In4AlN5 [I-4m2] was studied in GFN1-xTB (tight binding), where its lowest zone-center optical phonon frequency (negative if imaginary) equals 55.88 cm^-1.

Ca2PdIn [P4/mmm] was studied in hybrid DFT (HSE06), where its E_form equals -0.60 eV atom⁻¹.

VCu2Al [Fm-3m] was studied in PET-OMat-S (machine-learned potential), where its incompressibility equals 148 GPa.

Zr4CN3 [Pmmm] was studied in DFT (PBEsol), where its average volume per atom equals 12.0 Å³ per atom.

rhombohedral BaTiO3 [R3m] was studied in hybrid DFT (HSE06), where its theoretical bandgap equals 3.94 eV. Experiment gives BaTiO3 (P4mm) a band gap of 3.3 eV (n-type).

Within hybrid DFT (HSE06), L12 Ni3Fe is found to have a magnetization M of 1.52 μ_B/atom. Experimentally, it has a saturation moment per atom of 1.2 μB (Cu3Au type, 0 K, ordered state).

Within RPA@r2SCAN, NaGaGeO4 [I-4] is found to have an E_form of -2.04 eV atom⁻¹.

Within hybrid DFT (HSE06), WGe2 [I4/mmm] (-0.5% uniaxial strain along [110]) is found to have a DOS within ~0.2 eV of EF of 0.111 states/eV per atom, an energy difference ΔE with respect to the unstrained lattice of 0.495 meV per atom and a uniaxial tensile stress (negative in compression) of -2.104 GPa.

Mg3Zn2O5 [C2/m] was studied in PET-OMat-S (machine-learned potential) (remark: without LO-TO splitting), where its highest Γ-point phonon frequency equals 537 cm^-1.

Within DFT (PBEsol), HgAt [F-43m] is found to have an E_form of -0.05 eV atom⁻¹.

RuPt3 [P4/mmm] was studied in DFT (LDA), where its DOS within ~0.2 eV of EF equals 1.259 states/eV per atom and its average vF equals 3.759 10⁵ m/s.

Zn7SeTe6 [R3m] was studied in DFT (r2SCAN), where its average volume per atom equals 27.7 Å³ per atom.